DFT results

Formula, Case, Method, Remark, Result
GaAs(110) surface with every top-layer Ga capped by one OH and every top-layer As capped by one H, "reaction O-H* + MoO2Cl2 → O-MoO2Cl* + HCl (first ligand exchange), slab model with a 1.35 nm² lateral cell", RPBE//r2SCAN+rVV10, not checked against measurements, "adsorption energy before reaction, E(adsorbed) − E(separated) -0.01 eV; reaction energy after desorption of the gaseous product, relative to the separated reactants 0.26 eV; reaction energy ΔE, separated reactants → separated products, at the most favorable site found 0.00 eV; E_rxn with the gaseous product still adsorbed, relative to the separated reactants 0.50 eV; E_des (product) -0.24 eV"
otherwise H-terminated Si(001)-(2×1), "reaction SiHCl3(g) → SiCl3* + H* (dissociative adsorption) at the two atoms of one dimer (bare Si and bare Si), slab model with a 2.36 nm² lateral cell", HSE06-D3(BJ)//r2SCAN+rVV10, not checked against measurements, "adsorption energy before reaction, E(adsorbed) − E(separated) -0.52 eV; energy change on going from the separated reactants to the product -2.75 eV"
otherwise H-covered Si(001)-2×1, "reaction Si3H8(g) → Si2H5* + SiH3* (dissociative adsorption) at neighbouring atoms of two dimers in one row (bare Ge and bare Ge), 2.36 nm² cell", rev-vdW-DF2//r2SCAN+rVV10, not checked against measurements, "adsorption energy before reaction, E(adsorbed) − E(separated) -0.70 eV; energy change on going from the separated reactants to the product -2.28 eV"
α-cristobalite SiO2(101) with 4.9 single Si-OH groups per nm², "reaction O-Hf(C5H5)(NMe2)2* + NH3 → O-Hf(NH2)(NMe2)2* + CpH (co-reactant's ligand exchange; following O-H* + HfCp(NMe2)3 → O-Hf(C5H5)(NMe2)2* + HNMe2; the grafted Hf is bonded to one O of the surface), slab model with a 1.63 nm² lateral cell", HSE06-D3(BJ)//r2SCAN+rVV10, not checked against measurements, "adsorption energy before reaction, E(adsorbed) − E(separated) -0.73 eV; reaction energy after desorption of the gaseous product, relative to the separated reactants 0.98 eV; reaction energy ΔE, separated reactants → separated products, at the most favorable site found 0.77 eV; E_rxn with the gaseous product still adsorbed, relative to the separated reactants 0.42 eV; E_des (product) 0.56 eV"